Simulation summary

We ran r2SCAN, from the Fermi surface on Ca2Rh3Si (R-3m) and found that its average Drude plasma frequency is 4.33 eV. When YCoAl2 intermetallic (Cmcm, No. 63) is calculated with r2SCAN, from the Fermi surface, the average Drude plasma frequency is 3.62 eV. When MnFeAl4 intermetallic (P4/mmm, No. 123) is calculated with r2SCAN, from the Fermi surface, the average Drude plasma frequency is 2.56 eV. We ran r2SCAN, from the Fermi surface on ZrMn4Al8 intermetallic (I4/mmm, No. 139) and found that its average Drude plasma frequency is 3.33 eV. When the cobalt aluminum silicide Co2AlSi2 (P-3m1, No. 164) is calculated with r2SCAN, from the Fermi surface, the average Drude plasma frequency is 4.50 eV. We ran r2SCAN, from the Fermi surface on LuRh7 intermetallic (Fm-3m, No. 225) and found that its average Drude plasma frequency is 6.74 eV. When cubic Laves phase Ni2Gd is calculated with r2SCAN, from the Fermi surface, the average Drude plasma frequency is 3.10 eV. We ran r2SCAN, from the Fermi surface on Hf3SiC (Cmcm, No. 63) and found that its average Drude plasma frequency is 4.04 eV. We ran r2SCAN, from the Fermi surface on Sr2Cu5Al5 intermetallic (Amm2, No. 38) and found that its average Drude plasma frequency is 3.28 eV. We ran r2SCAN, from the Fermi surface on the manganese cobalt silicide MnCo3Si4 (R3, No. 146) and found that its average Drude plasma frequency is 0.58 eV. We ran r2SCAN, from the Fermi surface on Fe2HfAl (Fm-3m) and found that its average Drude plasma frequency is 2.75 eV. When Sc2W3Si4 (Pnma) is calculated with r2SCAN, from the Fermi surface, the average Drude plasma frequency is 1.21 eV.